According to r²SCAN, ScVPd₆ (space group P4/mmm) has a ρ × λ (worst axis) of 45.0 ×10⁻¹⁶ Ω m².

According to r²SCAN, CaLaPdSi₂ (space group C2/m) has an electron occupation of the 3p subshell per silicon atom of 3.3 and a band center ε_3p − EF of occupied Si states of -2.24 eV.

At the r²SCAN level, Co₄Ni₄Rh (space group I4/mmm) shows a m(Co) of 2.04 Bohr magnetons, a m(Ni) of 0.78 Bohr magnetons and a m(Rh) of 0.87 Bohr magnetons.

According to r²SCAN, CoRh2Pt6 (space group Fmmm) has an intraband plasma frequency of 6.12 eV, a root-mean-square Fermi velocity of 4.51 ×10⁵ m/s, a resistivity–mean free path product (ρλ) of 6.87 ×10⁻¹⁶ Ω m², a plasma frequency along the direction where it is lowest of 5.78 eV, a maximum Drude plasma frequency of 6.34 eV and a ρλ product along the best axis of 6.51 ×10⁻¹⁶ Ω m².

At the r²SCAN level, La₂GdO₃ (space group P3̄m1) shows a Gd–O nearest-neighbor distance of 2.40 angstrom and a La–O nearest-neighbor distance of 2.54 angstrom.

According to r²SCAN, Na2AcIrO6 (space group P21/c) has a calculated minimum vertical gap between the valence and conduction bands of 0.06 eV.

According to r²SCAN+rVV10, NiFeTe₂ (space group P4̄m2) has an electron occupation of the 5p subshell per tellurium atom of 4.4 and a band center ε_5p − EF of occupied Te states of -3.39 eV.

At the r²SCAN level, Ba₂Pt₃Zn (space group Pmm2) shows a cell volume per atom of 26 A^3/atom.